HSE06 gives V_Ge near the interface of a pseudomorphic Si$_{0.75}$Ge$_{0.25}$ epilayer on Si(001) (in the Si$_{0.75}$Ge$_{0.25}$, 7.6 Å away from interface 1, site bonded to 2 germanium and 2 silicon atoms) (remark: one site in one model; shallow levels aren't counted; a nearby site is lower; a lower state of another sort isn't counted) a stable charge with the Fermi level at the VBM of Si0.75Ge0.25 of 0.00 e and a stable charge with the Fermi level at the CBM of Si0.75Ge0.25 of -2 e.